Simulation summary

Task: estimate the PBEsol result for In substituting for Ge (site 1 of 2) in HfZrGe2O8 (I-4m2) (1 in 6).
Answer: lattice constant a 6.708 Å, cell parameter along the c axis 6.406 Å, average nearest-neighbor distance at the 4-coordinate dopant site 1.965 Å and ΔV/V (per-atom volumes) 2.216 %

Task: estimate the optB88-vdW result for Au2O (Pn-3m).
Answer: calculated ε(lowest unoccupied) − ε(highest occupied) 0.000 eV

Q: What does LDA give for Co4SiGe (Pmc21)?
A: The electronic density of states near the Fermi level (within about 0.4 eV) is 1.056 states/eV per atom, the spin polarization near E_F is -2.66 % and the largest local magnetic moment (spin contribution) is 0.104 μB.

Q: What does vdW-DF-cx give for a (100) slab of Ti4CN (I-4m2, tetragonal) (6.2 Å film) (remark: doubtful: it includes the strain energy of another functional's geometry)?
A: The specific surface energy is 2.30 J m⁻².

Task: estimate the RPBE result for a (110) slab of AlN (F-43m, cubic) (9.3 Å film).
Answer: calculated bandgap 2.68 eV
As measured, bulk AlN (zincblende, F-43m) has a band gap of 5.4 eV (298 K).

Task: estimate the PBEsol result for Cd substituting for In (site 1 of 3) in In3AlO6 (R3) (1 in 12).
Answer: total spin magnetic moment of the cell 0.999 μB and largest local magnetic moment (spin contribution) 0.096 μB

Q: What does HSE06@PBE give for a (11-20) slab of wurtzite ZnSe (8.0 Å film)?
A: The ionisation energy is 6.52 eV.
When ZnSe (F-43m) is measured, the ionisation energy is 6.82 eV (vacuum-cleaved surface).

Task: estimate the LDA result for TiSnS4 (P2/m, monoclinic).
Answer: formation energy from the elements -1.00 eV per atom